Simulation summary

Mo (110), bare, MoO2Cl2 adsorbed on a full inhibitor layer of (dimethylamino)trimethylsilane (bound by SiMe3(NMe2) → SiC5H14N* + ½ H2; 2.0 per nm²), less one molecule per cell,, 1.54 nm² cell
functional: optB88-vdW//r2SCAN+rVV10
remark: not checked against measurements
molecular adsorption energy (negative if bound): -5.07 eV

a-In–Ga–Zn–O with cation ratio In:Ga:Zn = 2:2:1, In atom (neighbours O at 2.12, 2.16, 2.21, 2.41, 2.50 and 2.55 Å; H at 1.92 Å; nearest metal Ga at 2.97 Å; 1.92 Å from the defect) at interstitial H (charge -1; as H on metal; nearest metals In at 1.9 Å, In at 2.0 Å, Ga at 2.8 Å, Ga at 3.0 Å and In at 3.3 Å)
functional: HSE06 ΔSCF on r2SCAN geometries
remark: not checked against measurements; a learned potential made the glass; usually not the lowest form at this charge; without the cell's charged background, about 0.2 eV higher per unit of positive charge
core-level In 3d binding-energy shift (relative to its element's mean in the defect-free film): -0.01 eV

beta-Ga2O3 (space group C2/m), vacancy of O next to interstitial H, on the O site with 3 Ga neighbours at a mean 1.91 Å, net spin 0 μB at charge +3 and 1 μB at charge +2, in a metastable form at charge +3
functional: HSE
remark: it has rearranged away from the named sites; one charge is never the lowest (negative U); the pair isn't bound at some charges; one vibration describes it poorly; such values missed their lab check
Huang Rhys factor (charge +3, from the geometry of charge +2): 66
effective phonon energy (charge +3, along the +3/+2 configuration coordinate): 24 meV
effective phonon energy (charge +2, along the +3/+2 configuration coordinate): 29 meV

gas-phase silylation Co(tmeda)Cl2 + SiH4 → Co(tmeda)(SiH3)Cl + HCl, tmeda: tetramethylethylenediamine
functional: PBE0-D3(BJ)//ωB97X-D3(BJ)
remark: not checked against measurements; the saddle lies below the separated products
activation enthalpy at 298 K (from separated reactants, quartet path): 134.4 kJ/mol

two-atom system of uncharged Co and Br in free space, lowest electronic state found, spin-unrestricted
functional: scalar-relativistic r2SCAN
expectation value of S² (0.25 Å apart): 0.00
expectation value of S² (0.3 Å apart): 0.00
expectation value of S² (0.35 Å apart): 2.00
expectation value of S² (0.4 Å apart): 2.01
expectation value of S² (0.45 Å apart): 6.00
expectation value of S² (0.5 Å apart): 0.00

gaseous methoxo(methyl)bis(methylcyclopentadienyl)hafnium (Hf(MeCp)2Me(OMe)), O atom (bonded to C and Hf), isolated molecule
functional: HSE06 ΔSCF on r2SCAN+rVV10 geometries
remark: its lab check passed, but lacked some of these elements
core-level O 1s binding energy (from the vacuum level, calibrated to one measured line): 536.35 eV
core-level O 1s binding-energy shift (relative to O bonded to 2 H in gaseous H2O): -3.55 eV

tetragonal molybdenum disilicide (MoSi2) (space group I4/mmm), freestanding 0.47-nm-diameter nanowire oriented along the [110] direction, 6 atoms per repeat, as Mo2Si4, 300 K, current along the wire
functional: r²SCAN
remark: not checked against measurements; partly reconstructed from the ideal cut; magnetic here, unlike the bulk, perhaps spuriously; functionals differ widely on its moments; its moments gain little, and may vanish with more k-points; very sensitive to the Fermi level
ballistic conductance (Fermi level shifted by -0.2 eV): 2.89 G₀
ballistic conductance (Fermi level shifted by -0.1 eV): 1.69 G₀
ballistic conductance (Fermi level shifted by +0.1 eV): 0.973 G₀
ballistic conductance (Fermi level shifted by +0.2 eV): 1.03 G₀

InGaZnO4 (amorphous, bare surface), surface Zn atom (bonded to 3 O, and to O of the adsorbate; 1.5 Å below the adsorbate-free surface's top heavy atom) beside reacted H2O2 (split into HO2 (on Zn) and H (on O)), coverage 0.86 per nm²
functional: r2SCAN ΔSCF on r2SCAN+rVV10 geometries
remark: its lab check passed, but had no case like this; one small patch, and a learned potential made the glass; its calibration, in a metal, may not carry over; other products may be lower
core-level Zn 2p3/2 binding energy (from the vacuum level of the adsorbate-free surface, calibrated to one measured line): 1027.26 eV

lone Cr ad-atom on Co(0001)
functional: transition-state theory on r2SCAN+rVV10 with RPBE's prefactor
remark: this method missed its lab check on barriers; the saddle is unconfirmed; functionals disagree on its spin; only a scale, as the barrier is under 3 kT
rate per path of hopping in the easiest direction (25 °C): 1.4e+11 s⁻¹
rate per path of hopping in the easiest direction (100 °C): 2.4e+11 s⁻¹
rate per path of hopping in the easiest direction (250 °C): 4.3e+11 s⁻¹
rate per path of hopping in the easiest direction (400 °C): 6e+11 s⁻¹

amorphous Ga-Zn oxide (Ga:Zn = 1:5), O atom (bonded to 4 Zn; 3.08 Å from the defect) at an O vacancy holding two H (charge 0; as two H on metals; the missing O was bonded to 4 Zn; nearest metals Zn at 1.7 Å, Zn at 1.8 Å, Zn at 2.8 Å, Zn at 2.9 Å and Zn at 3.7 Å)
functional: HSE06 on r2SCAN geometries
remark: such values missed their lab check; a learned potential made the glass
quadrupole coupling C_Q of ¹⁷O: -2.04 MHz

the gas-phase dissociative electron attachment e⁻ + AlMeI → AlMe + I⁻
functional: PBE0-D3(BJ)//ωB97X-D3(BJ)
remark: not checked against measurements
thermochemical threshold energy at 0 K: -0.61 eV

gas-phase reaction HfI4 + H2O → HfI3(OH) + HI
functional: transition-state theory on CCSD(T)//PBE0-D3(BJ)
remark: not checked against measurements; the barrier from the reactants' complex may be much higher
log10 of the rate per molecule in s⁻¹ under 100 Pa of the co-reactant (200 °C): 0.6
log10 of the rate per molecule in s⁻¹ under 100 Pa of the co-reactant (300 °C): 1.1
log10 of the rate per molecule in s⁻¹ under 100 Pa of the co-reactant (400 °C): 1.5

ZrO2 (polar orthorhombic, No. 29) doped with In and Nb on 3.12% and 3.12% of the cation sites respectively, stress-free, one quasi-random Zr30InNbO64 cell
functional: r²SCAN
remark: not checked against measurements
Hill bulk modulus: 198 GPa
Hill shear modulus: 104 GPa

platinum cluster containing 5 atoms, supported on tungsten(110), lowest flat-lying form
functional: r2SCAN+rVV10
shortest Pt-Pt distance within the cluster: 2.71 Å
shortest distance to a surface W atom: 2.52 Å
net Bader charge on the cluster: -3.68 e
net Hirshfeld spin moment on the cluster: 0.0 μB
adhesion energy against the free cluster frozen in this shape (positive if bound): 26.41 eV

cubic copper (Cu) (space group Fm-3m), substitutional-interstitial Ta-N pair (Ta on the Cu site), 108-site supercell, 4.11 Å apart, sharing 1 host neighbour, N beside 6 Cu
functional: RPBE on rescaled r2SCAN geometries
remark: not checked against measurements; may not be converged with the k-mesh
binding energy (positive if they attract): 0.041 eV

an adlayer of atomic O on Ir(111), 1.03 nm² cell
functional: rev-vdW-DF2
remark: the surface itself rearranges
mean formation energy per adsorbate (15.5 per nm², against O2(g)): -1.16 eV